Simulation summary

| Crystal | Case | Functional | Remark | Zinc-67 quadrupolar coupling C_Q [MHz] |
|---|---|---|---|---|
| amorphous GaZnO_x (Ga/Zn = 1/5) | Zn atom (bonded to 4 O; to 5 O without the defect; 3.90 Å from the defect) at an O vacancy (charge 0; the missing O was bonded to 4 Zn; nearest metals Zn at 1.5 Å, Zn at 1.7 Å, Zn at 2.4 Å, Zn at 2.9 Å and Zn at 3.0 Å) | HSE06 on r2SCAN geometries | such values missed their lab check; a learned potential made the glass; includes a lasting rearrangement of the glass; the sign means little, as η is near 1 | -24.2 |
| amorphous InZnO_x (In/Zn = 1/5) | Zn atom (bonded to 3 O at 1.86 to 1.94 Å), defect-free, quenched sample 4 | HSE06 on r2SCAN geometries | such values missed their lab check; a learned potential made the glass | 53.3 |